DFT results

HSE06 run on amorphous Al2O3 on amorphous InGaZnO4, O atom (bonded to 1 Al at 1.76 Å and 2 In at 2.05 to 2.16 Å; 4.2 Å from the defect's centre; 2.0 Å into the amorphous InGaZnO4 from the interface) at an O vacancy with added 2 Cl (charge 0; 0.9 Å into the amorphous InGaZnO4 from the interface) in a stack (remark: one small model of the interface; includes a wider rearrangement of the stack) finished: intrinsic-atomic-orbital (IAO) charge of O (ground state) = -0.88 e
HSE06 run on SiO2/4H-SiC(11-20) interface, O atom (bonded to 1 C at 1.47 Å and 1 Si at 1.65 Å with an angle of 111°; 2.1 Å from the defect's centre; 0.5 Å into the amorphous SiO2 from the interface) at an O vacancy (charge +2; 0.6 Å into the amorphous SiO2 from the interface) in a stack (remark: one small model of the interface) finished: intrinsic-atomic-orbital (IAO) charge of O (ground state) = -0.61 e
HSE06 run on amorphous SiO2 on an amorphous InGaZnO4 substrate (structural model 2), O atom (bonded to 1 H at 0.98 Å, 1 Si at 1.67 Å and 1 Zn at 2.13 Å; bonded to the added H; 0.1 Å into the amorphous InGaZnO4 from the interface) at an O vacancy with added H (charge +3; 0.6 Å into the amorphous InGaZnO4 from the interface) in a stack (remark: one small model of the interface; includes a wider rearrangement of the stack; atoms move off their sites; the passivant doesn't stay bonded at the defect) finished: intrinsic-atomic-orbital (IAO) charge of O (ground state) = -0.89 e